Calculated properties

* HfWSi (Pnma), r2SCAN structure, axes b < a < c: LAK ballistic conductance per unit area across the (001) plane 0.355 ×10¹⁵ S/m², ballistic conductance per unit area across the (100) plane 0.413 ×10¹⁵ S/m², ballistic conductance per unit area across the (010) plane 0.298 ×10¹⁵ S/m², ballistic conductance per unit area across the (110) plane 0.319 ×10¹⁵ S/m², ballistic conductance per unit area across the (101) plane 0.385 ×10¹⁵ S/m², ballistic conductance per unit area across the (011) plane 0.299 ×10¹⁵ S/m²
* LuNi$_{4}$B (P6/mmm): r²SCAN with spin–orbit coupling (remark: not checked against measurements) ballistic conductance per unit area across the (0001) plane 0.657 ×10¹⁵ S/m², ballistic conductance per unit area across the (10-10) plane 0.357 ×10¹⁵ S/m², ballistic conductance per unit area across the (11-20) plane 0.361 ×10¹⁵ S/m², ballistic conductance per unit area across the (10-11) plane 0.504 ×10¹⁵ S/m², direction-averaged specific Sharvin conductance 0.498 ×10¹⁵ S/m²
* NiCuSb2 (P-3m1): HSE06 (remark: not checked against measurements) ballistic conductance per unit area across the (0001) plane 0.533 ×10¹⁵ S/m², ballistic conductance per unit area across the (10-10) plane 0.681 ×10¹⁵ S/m², ballistic conductance per unit area across the (11-20) plane 0.691 ×10¹⁵ S/m², ballistic conductance per unit area across the (10-11) plane 0.624 ×10¹⁵ S/m², direction-averaged specific Sharvin conductance 0.631 ×10¹⁵ S/m²
* L12 NbZn3 (Pm-3m), r2SCAN structure: r2SCAN ballistic conductance per unit area across the (001) plane 0.491 ×10¹⁵ S/m², ballistic conductance per unit area across the (110) plane 0.504 ×10¹⁵ S/m², ballistic conductance per unit area across the (111) plane 0.479 ×10¹⁵ S/m²
* rock-salt lutetium bismuthide, r2SCAN structure: r²SCAN with spin–orbit coupling (remark: without dispersion, so weakly bound layers or chains may lie too far apart) ballistic conductance per unit area across the (001) plane 0.127 ×10¹⁵ S/m², ballistic conductance per unit area across the (110) plane 0.131 ×10¹⁵ S/m², ballistic conductance per unit area across the (111) plane 0.135 ×10¹⁵ S/m²
* beta-nickel monoaluminide, r2SCAN structure: HSE06 ballistic conductance per unit area across the (001) plane 0.993 ×10¹⁵ S/m², ballistic conductance per unit area across the (110) plane 1.03 ×10¹⁵ S/m², ballistic conductance per unit area across the (111) plane 1.08 ×10¹⁵ S/m²
* filled β-Mn-type Mo$_{3}$Pd$_{2}$N, r2SCAN structure: r²SCAN with spin–orbit coupling ballistic conductance per unit area across the (001) plane 0.144 ×10¹⁵ S/m², ballistic conductance per unit area across the (110) plane 0.134 ×10¹⁵ S/m², ballistic conductance per unit area across the (111) plane 0.138 ×10¹⁵ S/m²
* cubic Laves phase LaIr$_{2}$, r2SCAN structure: LAK ballistic conductance per unit area across the (001) plane 0.243 ×10¹⁵ S/m², ballistic conductance per unit area across the (110) plane 0.224 ×10¹⁵ S/m², ballistic conductance per unit area across the (111) plane 0.224 ×10¹⁵ S/m²
* Heusler LiNi$_{2}$Sn, r2SCAN structure: r2SCAN (remark: the lattice has imaginary phonons at 295 K in one or more functionals) ballistic conductance per unit area across the (001) plane 1.00 ×10¹⁵ S/m², ballistic conductance per unit area across the (110) plane 1.02 ×10¹⁵ S/m², ballistic conductance per unit area across the (111) plane 1.05 ×10¹⁵ S/m²
* SnMo6Se8 (R-3), r2SCAN structure: PBEsol ballistic conductance per unit area across the (0001) plane 0.155 ×10¹⁵ S/m², ballistic conductance per unit area across the (10-10) plane 0.122 ×10¹⁵ S/m², ballistic conductance per unit area across the (11-20) plane 0.121 ×10¹⁵ S/m², ballistic conductance per unit area across the (10-11) plane 0.136 ×10¹⁵ S/m²
* HfRuSi (P-62m), r2SCAN structure: LAK ballistic conductance per unit area across the (0001) plane 0.821 ×10¹⁵ S/m², ballistic conductance per unit area across the (10-10) plane 0.211 ×10¹⁵ S/m², ballistic conductance per unit area across the (11-20) plane 0.208 ×10¹⁵ S/m², ballistic conductance per unit area across the (10-11) plane 0.714 ×10¹⁵ S/m²
* CuSe (Cmcm), r2SCAN structure, axes a < b < c: r2SCAN ballistic conductance per unit area across the (001) plane 0.129 ×10¹⁵ S/m², ballistic conductance per unit area across the (100) plane 0.398 ×10¹⁵ S/m², ballistic conductance per unit area across the (010) plane 0.368 ×10¹⁵ S/m², ballistic conductance per unit area across the (110) plane 0.383 ×10¹⁵ S/m², ballistic conductance per unit area across the (101) plane 0.390 ×10¹⁵ S/m², ballistic conductance per unit area across the (011) plane 0.343 ×10¹⁵ S/m²
* Li2PtSb (F-43m), r2SCAN structure: r2SCAN ballistic conductance per unit area across the (001) plane 0.631 ×10¹⁵ S/m², ballistic conductance per unit area across the (110) plane 0.638 ×10¹⁵ S/m², ballistic conductance per unit area across the (111) plane 0.662 ×10¹⁵ S/m²
* La11Ni4In9 (Cmmm), r2SCAN structure, axes c < a < b: HSE06 ballistic conductance per unit area across the (111) plane 0.322 ×10¹⁵ S/m²
* SrAg$_{2}$Ge$_{2}$ (I4/mmm): r²SCAN with spin–orbit coupling (remark: not checked against measurements) ballistic conductance per unit area across the (001) plane 0.547 ×10¹⁵ S/m², ballistic conductance per unit area across the (100) plane 0.425 ×10¹⁵ S/m², ballistic conductance per unit area across the (110) plane 0.429 ×10¹⁵ S/m², ballistic conductance per unit area across the (101) plane 0.446 ×10¹⁵ S/m², ballistic conductance per unit area across the (111) plane 0.436 ×10¹⁵ S/m², direction-averaged specific Sharvin conductance 0.470 ×10¹⁵ S/m²
* SnMo6S8 (R-3), r2SCAN structure: r2SCAN ballistic conductance per unit area across the (0001) plane 0.267 ×10¹⁵ S/m², ballistic conductance per unit area across the (10-10) plane 0.225 ×10¹⁵ S/m², ballistic conductance per unit area across the (11-20) plane 0.221 ×10¹⁵ S/m², ballistic conductance per unit area across the (10-11) plane 0.247 ×10¹⁵ S/m²